{"compound": "Zr(cyclo[CCHCHCHCH]) adsorbed on Al-terminated D023-ZrAl3(110)", "method": "optB88-vdW//rev-vdW-DF2", "remark": "the same calculation in rev-vdW-DF2 missed its lab check", "E_f [reference phases: Zr(s), CH4(g), H2(g)] [eV]": 4.27}
{"compound": "CH3CH2CH2 adsorbed on Al-terminated Ni2Al3(10-11)", "method": "r2SCAN+rVV10//rev-vdW-DF2", "remark": "the same calculation in rev-vdW-DF2 missed its lab check", "E_form using CH4 gas and H2 gas as references [eV]": 1.19}
{"compound": "interstitial H near the interface of Al2O3 on In-terminated InP(001)", "system": "0.3 Å into the InP from interface 2, the lower cation-terminated (001) face of InP against Al2O3, bonded to 1 O at charge +1, bonded to 1 O at charge -1, Fermi level at the VBM of InP, against H2 molecules", "method": "HISS", "remark": "one site in one model; includes a wider rearrangement of the stack; not checked against measurements", "defect formation energy in charge state +1 [eV]": -1.65}
{"compound": "cyclo[CH(SiI)CHCHCHCH] ring on Si-terminated C49-TiSi2(021) with lattice constants a < c < b", "method": "r2SCAN+rVV10//rev-vdW-DF2", "remark": "the same calculation in rev-vdW-DF2 missed its lab check; some starts fell apart, so it may be short-lived", "reaction energy of formation from gaseous HI, SiH4, CH4 and H2 [eV]": 4.26}
{"compound": "CH2OH adsorbed on Ru(0001) precovered with 2.9 CH2CHCH2 per nm²", "system": "1.02 nm² cell", "method": "RPBE//rev-vdW-DF2", "remark": "the same calculation in rev-vdW-DF2 missed its lab check on clean surfaces", "ΔE_form with CH4, H2O and H2 gases as the energy reference [eV]": 2.14, "weakening of adsorption relative to the clean surface (positive if weaker) [eV]": 0.43}
{"compound": "boron interstitial near the heterointerface of an amorphous SiO2 film on amorphous InGaZnO4", "system": "0.6 Å into the amorphous SiO2 from interface 2, bonded to 3 O at charge +3, bonded to 3 O at charge +1, Fermi level at the VBM of amorphous InGaZnO4, against α-rhombohedral B", "method": "HISS", "remark": "one site in one model; not converged with the cell's size; not checked against measurements", "defect formation energy in charge state +2 [eV]": -5.89, "defect formation energy in charge state +1 [eV]": -3.55}
{"compound": "substitutional chlorine impurity (Cl_O) in an amorphous oxide of Ga and Zn in the atomic ratio 5:1", "system": "on a threefold O site with Ga (1.81, 1.92 Å) and Zn (2.02 Å) neighbors in the defect-free host, Fermi energy at the conduction band edge, with respect to ½Cl2 and ½O2", "method": "r2SCAN meta-GGA", "remark": "a learned potential made the glass; not checked against measurements; one site in one model; the ion has left its site, so it's more like an interstitial near a neutral vacancy; includes a lasting rearrangement of the glass", "formation energy in charge state -1 [eV]": 3.29}
{"compound": "near-interface H_i at the Al0.25Ga0.75N(0001)/Al2O3 interface", "system": "0.9 Å into the Al0.25Ga0.75N from interface 2, the N face, (000-1), of Al0.25Ga0.75N against Al2O3, bonded to 1 N at charge +1, bonded to 2 Al at charge -1, Fermi level at the VBM of Al0.25Ga0.75N, against H2 molecules", "method": "r2SCAN meta-GGA", "remark": "one site in one model; the H stays a proton, with its electrons on the stack's own atoms; not checked against measurements", "defect formation energy in charge state 0 [eV]": 2.44}